Computed values

Calculations on TiO2-II (Pbcn) with PBEsol+DMFT yield a maximum dynamically screened moment of a d shell in the paramagnetic state of 0.000 μ_B and a maximum short-time (τ = 0) d-shell moment of 1.155 μ_B.
Calculations on Ni2GeO4 (Fd-3m) with PBEsol+DMFT yield a maximum dynamically screened moment of a d shell in the paramagnetic state of 1.874 μ_B and a maximum short-time (τ = 0) d-shell moment of 1.907 μ_B.
Calculations on the (110) facet of lanthanum cobalt palladium phosphide (LaCoPdP₂) (No. 129) (film thickness 4.1 Å) with PBEsol+DMFT yield a maximum dynamically screened moment of a d shell in the paramagnetic state of 0.125 μ_B, a maximum short-time (τ = 0) d-shell moment of 1.443 μ_B and an effective mass enhancement of 1.135.
Calculations on As incorporated on the Se sublattice in RuBa₂O₂Se₂ (No. 12) (doped with 12.5% arsenic) with PBEsol+DMFT yield a maximum dynamically screened moment of a d shell in the paramagnetic state of 1.747 μ_B and a maximum short-time (τ = 0) d-shell moment of 2.150 μ_B.
Calculations on lanthanum manganese indium sulfide (La₃MnInS₇) (No. 173) with PBEsol+DMFT (remark: not the ground state) yield a maximum dynamically screened moment of a d shell in the paramagnetic state of 4.715 μ_B and a maximum short-time (τ = 0) d-shell moment of 4.745 μ_B.
Calculations on manganese platinum oxide (MnPt₂O₆) (No. 162) with PBEsol+DMFT yield a maximum dynamically screened moment of a d shell in the paramagnetic state of 3.010 μ_B and a maximum short-time (τ = 0) d-shell moment of 3.189 μ_B.
Calculations on Ni₃Te₂Se₄ (No. 12) with PBEsol+DMFT yield a maximum dynamically screened moment of a d shell in the paramagnetic state of 0.236 μ_B, a maximum short-time (τ = 0) d-shell moment of 1.093 μ_B and an effective mass enhancement of 1.305.
Calculations on intermetallic Hf₃TiZn (No. 63) with PBEsol+DMFT yield a maximum dynamically screened moment of a d shell in the paramagnetic state of 0.309 μ_B, a maximum short-time (τ = 0) d-shell moment of 1.647 μ_B and an effective mass enhancement of 1.097.
Calculations on rhodium gallium selenide (RhGaSe₃) (No. 11) with PBEsol+DMFT yield a maximum dynamically screened moment of a d shell in the paramagnetic state of 0.000 μ_B and a maximum short-time (τ = 0) d-shell moment of 1.166 μ_B.
Calculations on hafnium zirconium titanium nitride (Hf₂Zr₃TiN₆) (No. 12) with PBEsol+DMFT yield a maximum dynamically screened moment of a d shell in the paramagnetic state of 0.152 μ_B and a maximum short-time (τ = 0) d-shell moment of 1.431 μ_B.
With PBEsol+DMFT, we obtain for cesium copper fluoride (Cs₃CuF₆) (No. 2) a maximum dynamically screened moment of a d shell in the paramagnetic state of 1.811 μ_B and a maximum short-time (τ = 0) d-shell moment of 1.855 μ_B.
Calculations on V4Co3Os (Im-3m) with PBEsol+DMFT yield a maximum dynamically screened moment of a d shell in the paramagnetic state of 0.897 μ_B, a maximum short-time (τ = 0) d-shell moment of 1.907 μ_B and an effective mass enhancement of 2.318.
Calculations on the (0001) intermetallic Ni₂ZnAl₂ surface (No. 164) (film thickness 4.9 Å) with PBEsol+DMFT yield a maximum dynamically screened moment of a d shell in the paramagnetic state of 0.039 μ_B, a maximum short-time (τ = 0) d-shell moment of 0.917 μ_B and an effective mass enhancement of 1.100.
With PBEsol+DMFT, we obtain for the (010) double perovskite RhLa₂MgO₆ surface (film thickness 8.4 Å) a maximum dynamically screened moment of a d shell in the paramagnetic state of 0.765 μ_B and a maximum short-time (τ = 0) d-shell moment of 1.391 μ_B.
Calculations on scandium niobium silicide (ScNbSi) (No. 129) with PBEsol+DMFT yield a maximum dynamically screened moment of a d shell in the paramagnetic state of 0.081 μ_B and a maximum short-time (τ = 0) d-shell moment of 1.722 μ_B.
With PBEsol+DMFT, we obtain for 2H-niobium disulfide (No. 194) a maximum dynamically screened moment of a d shell in the paramagnetic state of 0.248 μ_B and a maximum short-time (τ = 0) d-shell moment of 1.692 μ_B.
Calculations on C substituting for N in CoNi2AuN (P2/m) (1 in 6) with PBEsol+DMFT yield a maximum dynamically screened moment of a d shell in the paramagnetic state of 1.140 μ_B and a maximum short-time (τ = 0) d-shell moment of 1.669 μ_B.
With PBEsol+DMFT, we obtain for intermetallic PtPd₄Ni₄ (No. 139) a maximum dynamically screened moment of a d shell in the paramagnetic state of 0.530 μ_B, a maximum short-time (τ = 0) d-shell moment of 1.056 μ_B and an effective mass enhancement of 2.123.
Calculations on Li substituting for Cu in MgCuO2 (Cmme) (1 in 8) with PBEsol+DMFT yield a maximum dynamically screened moment of a d shell in the paramagnetic state of 0.763 μ_B and a maximum short-time (τ = 0) d-shell moment of 0.954 μ_B.
With PBEsol+DMFT, we obtain for intermetallic Ti₂Pt₃ (No. 69) a maximum dynamically screened moment of a d shell in the paramagnetic state of 0.081 μ_B, a maximum short-time (τ = 0) d-shell moment of 1.553 μ_B and an effective mass enhancement of 1.108.
Calculations on FePd6Cu2 (Fmmm) with PBEsol+DMFT yield a maximum dynamically screened moment of a d shell in the paramagnetic state of 2.986 μ_B and a maximum short-time (τ = 0) d-shell moment of 3.095 μ_B.
Calculations on intermetallic HfCo₄Ag (No. 216) with PBEsol+DMFT yield a maximum dynamically screened moment of a d shell in the paramagnetic state of 0.607 μ_B and a maximum short-time (τ = 0) d-shell moment of 1.541 μ_B.
With PBEsol+DMFT, we obtain for a neutral Ti vacancy (12-fold site) in Ti3AlB4 (Pmmm) (32-atom cell) a maximum dynamically screened moment of a d shell in the paramagnetic state of 0.153 μ_B and a maximum short-time (τ = 0) d-shell moment of 1.585 μ_B.
Calculations on neutral antisite Ir on the Mo sublattice in intermetallic MoIrCo₂ (No. 123) (32 atoms per supercell) with PBEsol+DMFT yield a maximum dynamically screened moment of a d shell in the paramagnetic state of 0.384 μ_B and a maximum short-time (τ = 0) d-shell moment of 1.768 μ_B.
Calculations on the (100) intermetallic Hf₂Rh₂In surface (No. 127) (film thickness 3.8 Å) with PBEsol+DMFT yield a maximum dynamically screened moment of a d shell in the paramagnetic state of 0.000 μ_B, a maximum short-time (τ = 0) d-shell moment of 1.231 μ_B and an effective mass enhancement of 1.047.
Calculations on the (110) intermetallic RhPt₂Al₃ surface (No. 123) (film thickness 4.1 Å) with PBEsol+DMFT yield a maximum dynamically screened moment of a d shell in the paramagnetic state of 0.097 μ_B, a maximum short-time (τ = 0) d-shell moment of 1.111 μ_B and an effective mass enhancement of 1.050.
With PBEsol+DMFT, we obtain for manganese osmium silicide (Mn₄OsSi) (No. 10) a maximum dynamically screened moment of a d shell in the paramagnetic state of 2.950 μ_B and a maximum short-time (τ = 0) d-shell moment of 3.278 μ_B.
Calculations on neutral antisite Ga on the Mn sublattice (11-fold site) in intermetallic Mn₃Ga₄ (No. 166) (28 atoms per supercell) with PBEsol+DMFT yield a maximum dynamically screened moment of a d shell in the paramagnetic state of 2.737 μ_B and a maximum short-time (τ = 0) d-shell moment of 3.066 μ_B.
Calculations on the (100) facet of cobalt palladium silicide (CoPdSi) (No. 129) (film thickness 3.5 Å) with PBEsol+DMFT yield a maximum dynamically screened moment of a d shell in the paramagnetic state of 0.789 μ_B, a maximum short-time (τ = 0) d-shell moment of 1.526 μ_B and an effective mass enhancement of 2.587.
Calculations on the (100) facet of dysprosium nickel antimonide (DyNiSb₂) (No. 129) (film thickness 4.3 Å) with PBEsol+DMFT yield a maximum dynamically screened moment of a d shell in the paramagnetic state of 0.072 μ_B, a maximum short-time (τ = 0) d-shell moment of 0.978 μ_B and an effective mass enhancement of 1.145.
With PBEsol+DMFT, we obtain for intermetallic MoZn₃ (No. 221) a maximum dynamically screened moment of a d shell in the paramagnetic state of 0.099 μ_B and a maximum short-time (τ = 0) d-shell moment of 1.654 μ_B.
With PBEsol+DMFT, we obtain for L12 Pt₃Mn a maximum dynamically screened moment of a d shell in the paramagnetic state of 3.903 μ_B and a maximum short-time (τ = 0) d-shell moment of 4.018 μ_B.